When migration of H atoms through the bulk iridium lattice is calculated with RPBE (remark: the same calculation in r2SCAN missed its lab check), the migration energy of the H interstitial is 0.31 eV.